Simulation summary

Crystal & Space group & Method & Result \\
\hline
LaRu & Pm3̄m, no. 221 & PBEsol & electron-phonon interaction constant lambda 1.383; conduction-electron mean free path at room temperature 2.597 nm \\
HfTi₃CN₂ & Imm2, no. 44 & MACE-MPA-0 (machine-learned potential) & Voigt–Reuss–Hill shear modulus 147.0 GPa; Young's modulus (Voigt–Reuss–Hill average) 364.3 GPa; Poisson's ratio (Voigt–Reuss–Hill average) 0.239; longitudinal sound velocity vl (polycrystalline) 7.679 km/s; S-wave velocity of the polycrystalline material 4.498 km/s; Debye characteristic temperature from elastic data 651.8 K \\
Ta₃NbW₂Cu₂ & Pmm2, no. 25 & PBEsol & average DOS within approximately ±0.2 eV of the Fermi level 0.849 states/eV per atom; Voigt–Reuss–Hill shear modulus 64.55 GPa; Young's modulus (Voigt–Reuss–Hill average) 176.4 GPa; Poisson's ratio (Voigt–Reuss–Hill average) 0.367; longitudinal sound velocity vl (polycrystalline) 4.523 km/s; S-wave velocity of the polycrystalline material 2.075 km/s \\
LaPt₂Al₂ & P4/mmm, no. 123 & vdW-DF3-opt2 & enthalpy of formation -1.03 eV/atom \\